## ScNi5 in F-43m
r2SCAN meta-GGA results
highest magnetic moment on any atom: 0.86 Bohr magnetons
saturation magnetisation μ_0M_s: 0.36 T
magnitude of the spin polarization at the Fermi level: 79 %
energy gain of the FM state over the most stable alternative spin configuration: 16 meV per magnetic atom

## Hg$_{5}$Ga$_{6}$O$_{14}$ in Cmc2$_{1}$
r2SCAN meta-GGA results
formation energy: -1.31 eV per atom

## KInO$_{2}$ in R$\bar{3}$m
r²SCAN+rVV10 results
magnetic moment: 0.00 Bohr magnetons per atom

## Sr$_{2}$BiBr in I4$_{1}$/amd
r²SCAN+rVV10 results
mass density: 5.26 g/cm3
cohesion energy: 3.61 eV per atom

## Cu$_{2}$InAlS$_{4}$ in I$\bar{4}$
r²SCANh results
volume: 19.8 Å^3/atom

## Ag$_{3}$As$_{2}$O$_{7}$ (20$\bar{1}$) surface in P2$_{1}$/c, slab: large
r2SCAN meta-GGA results
r2SCAN E$_{ad}$(OH): 1.38 eV
r2SCAN E$_{ad}$(OOH): 4.30 eV
ΔE$_{ad}$(OH) − ΔE$_{ad}$(OOH) from DFT with r²SCAN: -2.92 eV

## MnScHf$_{2}$N$_{4}$ in P4/mmm
r2SCAN meta-GGA results
volume: 11.2 Å^3/atom

## La$_{3}$GaO (110) surface in Pm$\bar{3}$m
r2SCAN meta-GGA results
E$_{surf}$: 0.98 J/m^2

## K2Sc6Te9 in P-62m
GGA-PBEsol results
resistivity ρ at 300 K: 62.0 μΩ cm

## DyPaO$_{4}$ in I4$_{1}$/amd
r²SCAN, at 300 K with vibrations results
equilibrium volume at 300 K (r2SCAN + phonons): 12.97 Å^3/atom

## Sn$_{2}$GeO$_{4}$ in P2$_{1}$/c
HSE06 hybrid DFT results
calculated minimum vertical gap between the valence and conduction bands: 2.46 eV
mass density: 5.84 g/cm3

## TmTi$_{31}$C$_{32}$ in C2/m, compare: mixture
DFT-LDA results
remark: 4f levels left out
V$_{LDA}$: 9.80 Å^3/atom
LDA-calculated formation enthalpy ΔH$_{f}$ at 0 K: -0.894 eV per atom

## Y3NiPd in C2/m
r2SCAN meta-GGA results
mass density: 6.06 g/cm3
decomposition energy (negative if stable): 0 meV atom⁻¹
cohesion energy: 4.75 eV per atom
electronic density of states at the Fermi level N(E$_{F}$): 0.72 per eV per atom

## Sr$_{3}$IrO$_{6}$ in R$\bar{3}$
r²SCAN+rVV10 results
formation energy: -2.33 eV per atom

## Ni$_{2}$Rh$_{3}$ in P2$_{1}$/m
r2SCAN meta-GGA results
volume: 12.8 Å^3/atom

## Ca2ScO3 in I4/mmm
r2SCAN meta-GGA results
mass density: 3.77 g/cm3
decomposition energy (negative if stable): 98 meV atom⁻¹
cohesion energy: 5.91 eV per atom
electronic density of states at the Fermi level N(E$_{F}$): 0.24 per eV per atom